Computed values

When EuNi2As2 (europium nickel arsenide) [No. 129] is calculated with r2SCAN, the shear modulus is 48 GPa and the Young's modulus of elasticity is 126 GPa.

We ran r2SCAN on Dy15F11H4O15 [No. 8] and found that its shear modulus is 74 GPa and its Young's modulus of elasticity is 189 GPa.

We ran r2SCAN+rVV10 on CaC2 [R-3m] and found that its shear modulus is 36 GPa and its Young's modulus of elasticity is 93 GPa.

When GeSe (germanium selenide) [No. 63] is calculated with r2SCAN+D4, the shear modulus is 17 GPa and the Young's modulus of elasticity is 43 GPa.